Within LAK, PdNi (space group Cmcm) (spins ferromagnetic) (remark: doubtful: it includes the strain energy of another functional's geometry) is found to have a formation energy of 0.1 eV/atom.

Within PBEsol+D3(BJ), In<sub>3</sub>GaPAs<sub>3</sub> (space group P3m1, No. 156) ((0001) in-plane biaxial strain of -0.75%) is found to have a computed band gap of 0.0 eV.

ZnSnGePAs (space group P1, No. 1) ((001) in-plane biaxial strain of -1%) was studied in r2SCAN, where its lattice constant a equals 3.911 Å, its lattice constant b equals 4.762 Å, its lattice constant c equals 6.273 Å, its density equals 5.567 g/cm³, its mean distance to the nearest neighbour equals 2.447 Å and its shortest distance from Sn to its first shell of neighbours equals 2.578 Å.

RhPt5 (space group Cmmm) was studied in HSE06, where its formation energy equals 0.0 eV/atom.

Au<sub>4</sub>NiGa (space group Cmmm, No. 65) was studied in r2SCAN, where its density of states within about 0.2 eV of the Fermi level equals 0.379 states/eV per atom, its shear modulus (Hill average) equals 24.77 GPa, its Young's modulus (Hill average) equals 70.50 GPa, its Poisson's ratio (Hill average) equals 0.423, its longitudinal speed of sound in a polycrystal equals 3.405 km/s and its transverse speed of sound in a polycrystal equals 1.245 km/s.

Ba<sub>3</sub>Mg<sub>6</sub>Pt<sub>3</sub>Ag<sub>2</sub>Au (space group Fmm2, No. 42) ((010) in-plane biaxial strain of -3%) was studied in r2SCAN, where its longest distance from Au to its first shell of neighbours equals 2.804 Å and its strain normal to the (010) plane equals 3.204 %.

SrTiNiAs<sub>2</sub> (space group I-4m2, No. 119) was studied in PBEsol, where its density of states within about 0.4 eV of the Fermi level equals 0.407 states/eV per atom.

Within EAM (force field), NiPt<sub>2</sub>Cu<sub>3</sub> (space group Pmmm, No. 47) is found to have a volume of 12 Å³/atom.

Ca<sub>2</sub>Pt<sub>2</sub>GaSn<sub>3</sub> (space group Cm, No. 8) (at 0.5 gigapascals) was studied in r2SCAN, where its computed band gap equals 0.0 eV.

Within LAK, V<sub>3</sub>Zn (space group Pm-3m, No. 221) (remark: doubtful: it includes the strain energy of another functional's geometry) is found to have a formation energy of 0.0 eV/atom.

Within r2SCAN+D3(BJ), alpha-nitrogen (space group Pa-3, No. 205) (remark: doubtful: the cell is unstable against strain in DFT) is found to have an elastic constant C11 of -2.27 GPa, an elastic constant C12 of 5.02 GPa and an elastic constant C44 of 0.90 GPa. Experimentally, it has a C11 of 2.8 GPa (α, 10 K), a C12 of 2 GPa (α, 10 K) and a C44 of 1.35 GPa (α, 10 K).

Ba3Zr2O7 (space group I4/mmm) was studied in HSE06, where its computed smallest direct gap equals 4.865 eV.